When a Zn atom (bonded to 4 O and 1 H; to 4 O without the defect; 1.83 Å from the defect) at an O vacancy holding two H (charge 0; as two H on metals; the missing O was bonded to 4 In; nearest metals In at 2.1 Å, In at 2.3 Å, In at 2.3 Å, In at 2.5 Å and Zn at 3.5 Å) in a-InGaZnO4 at a low density of 5.53 g/cm³ is calculated with LAK on r²SCAN geometries (remark: such values missed their lab check; a learned potential made the glass; the structure isn't a minimum in HSE06), the C_Q(⁶⁷Zn) is 24.5 MHz.